[ωB97X-D3(BJ)] transition state for the abstraction channel leading to MoO2Cl + GeH3Cl in the gas-phase reaction of MoO2Cl2 with GeH3, on the doublet potential energy surface: imaginary-mode wavenumber (magnitude) = 102 cm^-1, r_Mo–Ge (extra reactant–reactant bond) = 2.80 Å, Mayer bond order (MBO) of the additional Mo–Ge bond linking the reactants = 0.45, Hirshfeld fragment charge (first reactant) = -0.24 e, fragment spin population of reactant 1 = 0.76
[G0W0 from r²SCAN + r²SCAN relaxation energies] monoclinic WO3 [P21/c], palladium substituting for tungsten (remark: less sure for a partly filled d or f shell; the host's gap is unsure; not converged with the cell's size; not checked against measurements): (+/-) CTL above the VBM = 1.15 eV, (-/2-) CTL above the VBM = 1.09 eV, (2-/3-) CTL above the VBM = 2.53 eV
[r²SCAN+rVV10] diamond(100)-(2×1), with one H on each dimer atom, after replacing 11.9 H per nm² by F, 1.01 nm² slab cell (remark: from a provisional projection): bond-averaged F-C ICOHP for added F atoms with C coordination number 1 = -12.52 eV, ICOBI_avg (F–C) for added F with 1 F–C bonds = 0.90
[HSE06 on r²SCAN geometries] a-InGaZnO (In:Ga:Zn = 2:1:3), O atom (bonded to 2 In and 1 Ga; 2.83 Å from the defect) at an O vacancy with two H 3.6 and 3.9 Å away (charge +2; as one H on metal and a hydroxyl; the missing O was bonded to 1 In and 3 Zn; the metals nearest to the vacant site are Zn at 1.7 Å, Zn at 2.2 Å, Zn at 2.2 Å, In at 2.5 Å and Zn at 3.0 Å) (remark: such values missed their lab check; a learned potential made the glass): C_Q(¹⁷O) = 3.31 MHz
[HSE06 on r²SCAN geometries] amorphous In-Zn-O with In:Zn = 5:1, O atom (bonded to 2 In and 1 Zn; 2.66 Å from the defect) at interstitial H (charge -1; as H on metal; nearest metals In at 1.8 Å, In at 1.9 Å, Zn at 2.2 Å, Zn at 3.5 Å and In at 3.5 Å) (remark: such values missed their lab check; a learned potential made the glass; usually not the lowest form at this charge): C_Q(¹⁷O) = 3.01 MHz
[r2SCAN meta-GGA] tetragonal Ta4N3 [I4/mmm], molybdenum interstitial defect, NaCl-derived structure with ordered structural vacancies: Bader charge on Mo = -0.21 e, Mo site moment, m(Mo) = 0 μ_B, Ω_rel = 19.1 Å3, minimum Mo-N distance = 2.30 Å, minimum Mo-Ta distance = 2.36 Å
[PBEsol on HSE06 geometries] monoclinic HfO2 [P21/c], Mg on Hf's site next to W on Hf's site, charge -1, spin 1/2, about C1 symmetry, nucleus: Mg with 7 O at 2.04 to 2.46 Å, part of the defect, 3.19 Å from the atom with the most spin: ²⁵Mg quadrupolar coupling constant C_Q = 5.37 MHz, spin density integrated over the atom's Voronoi cell = 0.003 electrons
[transition-state theory with Eckart tunneling on ωB97M-V//ωB97X-D3(BJ)] the gas-phase protolysis SiHF2N(CH3)2 + HF → SiF3N(CH3)2 + H2 (remark: this method missed its lab check on rates): log10 of the high-pressure-limit rate constant (cm³ molecule⁻¹ s⁻¹) at 100 °C = -28.2, log10 of the high-pressure-limit rate constant (cm³ molecule⁻¹ s⁻¹) at 200 °C = -25.2, log10 of the high-pressure-limit rate constant (cm³ molecule⁻¹ s⁻¹) at 300 °C = -23.1, log10 of the high-pressure-limit rate constant (cm³ molecule⁻¹ s⁻¹) at 400 °C = -21.7